Computed values

[DFT-PBE] Ga5AlP2NAs3 (Pm) (remark: doubtful: it includes the strain energy of another functional's geometry): formation energy referenced to the Pm phases of Ga5AlP3As3 and Ga5AlN3As3 = 38.03 meV atom⁻¹